First-principles data

With transition-state theory on optB88-vdW//r2SCAN+rVV10, we obtain for the reaction [C4H7O]* + Ru(tmm)(CO)3 → [C4H7O]Ru(tmm)(CO)2* + CO (Ru(tmm)(CO)3 = tricarbonyl(trimethylenemethane)ruthenium) at a full inhibitor layer of butanal (bound by butanal → C4H7O* + ½ H2; 5.6 per nm²), less one molecule per cell, on bare TiN(100) slab (supercell area 1.78 nm², p_gas = 10 Pa) (remark: not checked against measurements; from a constrained structure, not a true saddle; with estimated vibrations) a Arrhenius activation energy of the reaction from the adsorbed state (250 °C) of 2.18 eV, a log10 of the rate constant of the reaction from the adsorbed state in s⁻¹ (250 °C) of -9.7 and a log10 of the reaction probability per collision (250 °C) of -22.1.

Calculations on the reaction [C4H10O3P]H* + HfCp(NMe2)3 → [C4H10O3P]Hf(C5H5)(NMe2)2* + HNMe2 (HfCp(NMe2)3 = (cyclopentadienyl)tris(dimethylamido)hafnium) at a full inhibitor layer of butylphosphonic acid (bound by BuPO3H2 → PC4H10O3* + ½ H2; 5.4 per nm²) on bare W(110) surface (supercell area 1.48 nm², p_gas = 10 Pa) with transition-state theory on r2SCAN+rVV10 (remark: not checked against measurements; from a constrained structure, not a true saddle; with estimated vibrations) yield a Arrhenius activation energy of the reaction from the adsorbed state (250 °C) of 5.99 eV, a log10 of the prefactor of the reaction from the adsorbed state in s⁻¹ (250 °C) of 8.2, a log10 of the rate constant of the reaction from the adsorbed state in s⁻¹ (250 °C) of -49.5 and a log10 of the reaction probability per collision (250 °C) of -63.1.

With transition-state theory on ωB97M-V//r2SCAN+rVV10, we obtain for the reaction N-H* + Ru(EtCp)2 → N-Ru(EtCp)* + EtCpH (Ru(EtCp)2 = bis(ethylcyclopentadienyl)ruthenium) at a full inhibitor layer of CF3COOH (bound by CF3COOH + NH2* → C2O2F3* + NH3; 3.4 per nm²) on amorphous Si₃N₄ film surface with NH₂ and NH site densities of 4.3 and 4.3 nm⁻², respectively (supercell area 1.16 nm², p_gas = 10 Pa) (remark: not checked against measurements; its edge-sharing tetrahedra may be unusually reactive; one patch of a glass that a learned potential made; the slab has a lower form; with estimated vibrations) a Arrhenius activation energy of the reaction from the adsorbed state (250 °C) of 4.19 eV, a log10 of the rate constant of the reaction from the adsorbed state in s⁻¹ (250 °C) of -27.4, a log10 of the reverse rate constant in s⁻¹ (250 °C) of 1.8, a log10 of the rate constant of desorption of the gaseous product in s⁻¹ (250 °C) of 12.2 and a log10 of the reaction probability per collision (250 °C) of -38.8.

With transition-state theory on r2SCAN+rVV10, we obtain for the reaction Ru(EtCp)2 → C14H17Ru* + H* (by C-H scission, and then H2O leaves to the gas; Ru(EtCp)2 = bis(ethylcyclopentadienyl)ruthenium) at a full inhibitor layer of ethanol (bound by EtOH + OH* → C2H5O* + H2O; 5.6 per nm²), less one molecule per cell, on Cu₂O(100) model of the Cu native oxide, with 5.6 bridging OH sites per nm² (supercell area 1.43 nm², p_gas = 10 Pa) (remark: not checked against measurements; from a constrained structure, not a true saddle; the highest top is that of the by-product's leaving; with estimated vibrations) a Arrhenius activation energy of the reaction from the adsorbed state (250 °C) of 1.76 eV, a log10 of the prefactor of the reaction from the adsorbed state in s⁻¹ (250 °C) of 14.0, a log10 of the rate constant of the reaction from the adsorbed state in s⁻¹ (250 °C) of -2.9 and a log10 of the reaction probability per collision (250 °C) of -14.8.

Calculations on the reaction O-H* + Ir(acac)3 → O-Ir(acac)2* + Hacac (Ir(acac)3 = tris(acetylacetonato)iridium) at a full inhibitor layer of (dimethylamino)trimethylsilane (bound by SiMe3(NMe2) + H* → SiC3H9* + C2H7N; 2.8 per nm²), less one molecule per cell, on non-crystalline SiO₂ with 4.1 surface OH groups per square nanometer (supercell area 1.45 nm², p_gas = 10 Pa) with transition-state theory on optB88-vdW//r2SCAN+rVV10 (remark: not checked against measurements; from a constrained structure, not a true saddle; one patch of a glass that a learned potential made; the slab has a lower form; the top may be a constrained point on the way into the layer; with estimated vibrations) yield a Arrhenius activation energy of the reaction from the adsorbed state (250 °C) of 1.99 eV, a log10 of the rate constant of the reaction from the adsorbed state in s⁻¹ (250 °C) of -8.6, a log10 of the reverse rate constant in s⁻¹ (250 °C) of 5.0 and a log10 of the reaction probability per collision (250 °C) of -17.6.

Calculations on the reaction O-H* + HfCl4 → O-HfCl3* + HCl at a full inhibitor layer of hexanethiol (bound by HexSH + OH* → C6H13S* + H2O; 4.2 per nm²), less one molecule per cell, on non-crystalline HfO₂ with 6.7 surface OH groups per square nanometer (supercell area 1.19 nm², p_gas = 10 Pa) with transition-state theory on optB88-vdW//r2SCAN+rVV10 (remark: not checked against measurements; a higher saddle may lie on the way; an unconfirmed saddle; one patch of a glass that a learned potential made; with estimated vibrations) yield a Arrhenius activation energy of the reaction from the adsorbed state (250 °C) of 0.66 eV, a log10 of the rate constant of the reaction from the adsorbed state in s⁻¹ (250 °C) of 6.7, a log10 of the reverse rate constant in s⁻¹ (250 °C) of 10.1 and a log10 of the reaction probability per collision (250 °C) of 0.0.

With transition-state theory on optB88-vdW//r2SCAN+rVV10, we obtain for the reaction [C2H5O]* + HfCl4 → Cl* + [C2H5O]HfCl3 at a full inhibitor layer of ethanol (bound by EtOH → C2H5O* + ½ H2; 5.9 per nm²), less one molecule per cell, on bare Mo(110) (1.54 nm² cell, gas at 10 Pa) (remark: not checked against measurements; from a constrained structure, not a true saddle; its electronic state is in doubt; the reference layer relaxed to a lower form; the top may be a constrained point on the way into the layer; with estimated vibrations) a Arrhenius activation energy of the reaction from the adsorbed state (250 °C) of 0.84 eV and a log10 of the rate constant of the reaction from the adsorbed state in s⁻¹ (250 °C) of 4.8.

Calculations on the reaction O-H* + GeH4 → O-GeH3* + H2 on amorphous Si₂N₂O surface model with NH₂, OH and NH groups at respective areal densities of 1.7, 3.4 and 3.4 nm⁻² (supercell area 1.18 nm², p_gas = 10 Pa) with transition-state theory on HSE06-D3(BJ)//r2SCAN+rVV10 (remark: r2SCAN+rVV10 missed its lab check on sticking probabilities; its edge-sharing tetrahedra may be unusually reactive; one patch of a glass that a learned potential made; the slab has a lower form) yield a Arrhenius activation energy of the reaction from the adsorbed state (250 °C) of 1.60 eV, a log10 of the rate constant of the reaction from the adsorbed state in s⁻¹ (250 °C) of -4.3, a log10 of the reverse rate constant in s⁻¹ (250 °C) of -5.8 and a log10 of the reaction probability per collision (250 °C) of -16.2.

Calculations on the reaction O-H* + Ru(EtCp)(NC4H4) → O-Ru(EtCp)* + pyrrole (Ru(EtCp)(NC4H4) = (ethylcyclopentadienyl)(pyrrolyl)ruthenium) on amorphous MoO3 with 4.1 OH per nm² (a model of molybdenum's native oxide) (1.46 nm² cell, gas at 10 Pa) with transition-state theory on r2SCAN+rVV10 (remark: this method missed its lab check on sticking probabilities; an upper limit; from a constrained structure, not a true saddle; one patch of a glass that a learned potential made; with estimated vibrations) yield a Arrhenius activation energy of the reaction from the adsorbed state (250 °C) of 0.62 eV, a log10 of the prefactor of the reaction from the adsorbed state in s⁻¹ (250 °C) of 12.6, a log10 of the rate constant of the reaction from the adsorbed state in s⁻¹ (250 °C) of 6.7 and a log10 of the reaction probability per collision (250 °C) of 0.0.

Calculations on the reaction Ru(tmm)(CO)3 → Ru(tmm)(CO)2* + CO* (Ru(tmm)(CO)3 = tricarbonyl(trimethylenemethane)ruthenium) at a full inhibitor layer of isopropanol (bound by iPrOH → C3H7O* + ½ H2; 3.8 per nm²), less one molecule per cell, on bare Ru(0001) surface (supercell area 1.57 nm², p_gas = 10 Pa) with transition-state theory on r2SCAN+rVV10 (remark: not checked against measurements; an unconfirmed saddle; the inhibitors move aside, over an unknown barrier; with estimated vibrations) yield a Arrhenius activation energy of the reaction from the adsorbed state (250 °C) of 0.31 eV, a log10 of the prefactor of the reaction from the adsorbed state in s⁻¹ (250 °C) of 13.1, a log10 of the rate constant of the reaction from the adsorbed state in s⁻¹ (250 °C) of 10.1, a log10 of the reverse rate constant in s⁻¹ (250 °C) of 9.6 and a log10 of the forward rate per site in s⁻¹, ignoring the reverse reaction (250 °C) of 4.2.

Calculations on the reaction O-H* + HfCl4 → O-HfCl3* + HCl at a full inhibitor layer of aniline (bound by aniline + OH* → C6H6N* + H2O; 3.6 per nm²), less one molecule per cell, on native oxide of Co metal (wurtzite CoO(0001) model, 5.7 bridging OH groups per nm²) (supercell area 1.40 nm², p_gas = 10 Pa) with transition-state theory on rev-vdW-DF2//r2SCAN+rVV10 (remark: not checked against measurements; from a constrained structure, not a true saddle; the true top may be higher; this method nearly closes the oxide's gap; with estimated vibrations) yield a Arrhenius activation energy of the reaction from the adsorbed state (250 °C) of 0.84 eV, a log10 of the rate constant of the reaction from the adsorbed state in s⁻¹ (250 °C) of 5.0 and a log10 of the reaction probability per collision (250 °C) of 0.0.

Calculations on the reaction [C5H9O2]* + Mo(CO)6 → [C5H9O2]Mo(CO)5* + CO at a full inhibitor layer of pivalic acid (bound by tBuCOOH + OH* → C5H9O2* + H2O; 3.6 per nm²), less one molecule per cell, on non-crystalline Al₂O₃ with 7.2 surface OH groups per square nanometer (supercell area 1.11 nm², p_gas = 10 Pa) with transition-state theory on rev-vdW-DF2//r2SCAN+rVV10 (remark: not checked against measurements; one patch of a glass that a learned potential made; the slab has a lower form; with estimated vibrations) yield a Arrhenius activation energy of the reaction from the adsorbed state (250 °C) of 1.89 eV, a log10 of the rate constant of the reaction from the adsorbed state in s⁻¹ (250 °C) of -5.9, a log10 of the reverse rate constant in s⁻¹ (250 °C) of 7.6 and a log10 of the reaction probability per collision (250 °C) of -19.2.

Calculations on the reaction C5H7O2* + H2 → Hacac + H* at a full inhibitor layer of acetylacetone (enol) (bound by Hacac + OH* → C5H7O2* + H2O; 2.0 per nm²) on non-crystalline TiO₂ with 4.1 surface OH groups per square nanometer (supercell area 1.46 nm², p_gas = 10 Pa) with transition-state theory on HSE06-D3(BJ)//r2SCAN+rVV10 (remark: r2SCAN+rVV10 missed its lab check on layers' densities and losses; one patch of a glass that a learned potential made) yield a Arrhenius activation energy of the reaction from the adsorbed state (250 °C) of 1.55 eV, a log10 of the rate constant of the reaction from the adsorbed state in s⁻¹ (250 °C) of -3.6, a log10 of the reverse rate constant in s⁻¹ (250 °C) of 13.0, a Arrhenius activation energy of desorption of the gaseous product (250 °C) of 0.67 eV, a log10 of the rate constant of desorption of the gaseous product in s⁻¹ (250 °C) of 11.6 and a log10 of the reaction probability per collision (250 °C) of -17.7.

With transition-state theory on optB88-vdW//r2SCAN+rVV10, we obtain for the reaction [C4H9S]* + Ru(tmm)(CO)3 → [C4H9S]Ru(tmm)(CO)2* + CO (Ru(tmm)(CO)3 = tricarbonyl(trimethylenemethane)ruthenium) at a full inhibitor layer of butanethiol (bound by BuSH + OH* → C4H9S* + H2O; 3.0 per nm²), less one molecule per cell, on hydroxylated monoclinic ZrO₂ (-111) surface with a bridging OH density of 4.5 nm⁻² (supercell area 1.33 nm², p_gas = 10 Pa) (remark: not checked against measurements; an unconfirmed saddle; with estimated vibrations) a Arrhenius activation energy of the reaction from the adsorbed state (250 °C) of 1.59 eV, a log10 of the rate constant of the reaction from the adsorbed state in s⁻¹ (250 °C) of -2.3, a log10 of the reverse rate constant in s⁻¹ (250 °C) of 5.9 and a log10 of the reaction probability per collision (250 °C) of -9.7.

With transition-state theory on optB88-vdW//r2SCAN+rVV10, we obtain for the reaction Hf(OtBu)4 → Hf(OtBu)3* + OtBu* (Hf(OtBu)4 = tetrakis(tert-butoxo)hafnium) at a full inhibitor layer of butanethiol (bound by BuSH → C4H9S* + ½ H2; 6.1 per nm²) on bare Cu(111) (1.48 nm² cell, gas at 10 Pa) (remark: not checked against measurements; a higher saddle may lie on the way; a surface atom is drawn up, over an unknown barrier; an inhibitor lifts off the surface, over an unknown barrier; an unconfirmed saddle; includes a rearrangement of the surface; the inhibitors move aside, over an unknown barrier; with estimated vibrations) a Arrhenius activation energy of the reaction from the adsorbed state (250 °C) of 2.04 eV, a log10 of the rate constant of the reaction from the adsorbed state in s⁻¹ (250 °C) of -7.0 and a log10 of the forward rate per site in s⁻¹, ignoring the reverse reaction (250 °C) of -16.2.

With transition-state theory on rev-vdW-DF2//r2SCAN+rVV10, we obtain for the reaction O-H* + MoO2Cl2 → O-MoO2Cl* + HCl at a full inhibitor layer of aniline (bound by aniline + OH* → C6H6N* + H2O; 3.9 per nm²), less one molecule per cell, on non-crystalline Ta₂O₅ with 4.7 surface OH groups per square nanometer (supercell area 1.27 nm², p_gas = 10 Pa) (remark: not checked against measurements; one patch of a glass that a learned potential made; the slab has a lower form; with estimated vibrations) a Arrhenius activation energy of the reaction from the adsorbed state (400 °C) of 0.62 eV, a log10 of the rate constant of the reaction from the adsorbed state in s⁻¹ (400 °C) of 8.5, a log10 of the reverse rate constant in s⁻¹ (400 °C) of 10.1 and a log10 of the reaction probability per collision (400 °C) of -5.8.

Calculations on the reaction Ru(EtCp)2 → C14H17Ru* + H* (by C-H scission; Ru(EtCp)2 = bis(ethylcyclopentadienyl)ruthenium) at a full inhibitor layer of aniline (bound by aniline → C6H6N* + ½ H2; 3.4 per nm²), less one molecule per cell, on bare WC(0001), ending in W (0.88 nm² cell, gas at 10 Pa) with transition-state theory on optB88-vdW//r2SCAN+rVV10 (remark: not checked against measurements; crowded by its periodic images; with estimated vibrations) yield a Arrhenius activation energy of the reaction from the adsorbed state (250 °C) of 0.44 eV and a log10 of the rate constant of the reaction from the adsorbed state in s⁻¹ (250 °C) of 9.1.

With transition-state theory on optB88-vdW//r2SCAN+rVV10, we obtain for the reaction Ru(tmm)(CO)3 → Ru(tmm)(CO)2* + CO* (Ru(tmm)(CO)3 = tricarbonyl(trimethylenemethane)ruthenium) at a full inhibitor layer of trimethoxy(propyl)silane (bound by Si(nPr)(OMe)3 → SiC6H15O3* + ½ H2; 1.8 per nm²) on bare Pt(111) surface (supercell area 1.67 nm², p_gas = 10 Pa) (remark: not checked against measurements; from a constrained structure, not a true saddle; the inhibitors move aside, over an unknown barrier; the top may be a constrained point on the way into the layer; with estimated vibrations) a Arrhenius activation energy of the reaction from the adsorbed state (250 °C) of 0.01 eV, a log10 of the rate constant of the reaction from the adsorbed state in s⁻¹ (250 °C) of 11.9, a log10 of the reverse rate constant in s⁻¹ (250 °C) of 13.0 and a log10 of the forward rate per site in s⁻¹, ignoring the reverse reaction (250 °C) of 2.9.

Calculations on the reaction O-H* + Ru(tmm)(CO)3 → O-Ru(CO)3(tmm·H)* (Ru(tmm)(CO)3 = tricarbonyl(trimethylenemethane)ruthenium) at a full inhibitor layer of trimethoxy(propyl)silane (bound by Si(nPr)(OMe)3 + H* → SiC5H13O2* + CH4O; 2.0 per nm²), less one molecule per cell, on amorphous WO₃ with 4.1 OH/nm² (model of the native oxide on W) (supercell area 1.46 nm², p_gas = 10 Pa) with transition-state theory on HSE06-D3(BJ)//r2SCAN+rVV10 (remark: not checked against measurements; an unconfirmed saddle; one patch of a glass that a learned potential made; with estimated vibrations) yield a Arrhenius activation energy of the reaction from the adsorbed state (250 °C) of 0.78 eV, a log10 of the rate constant of the reaction from the adsorbed state in s⁻¹ (250 °C) of 5.2, a log10 of the reverse rate constant in s⁻¹ (250 °C) of 6.5 and a log10 of the forward rate per site in s⁻¹, ignoring the reverse reaction (250 °C) of -0.9.